HfTi3N [Pmn21] / r²SCAN / net spin moment: 0.00 μB per atom
CaHf2N3 [Pnma] / r²SCAN / net spin moment: 0.00 μB per atom
LiTiCoSi [F-43m] / HSE06 / calculated electronic band gap: 1.99 eV
TlPbMn2SeBr5 [Amm2] / HSEsol / net spin moment: 0.00 μB per atom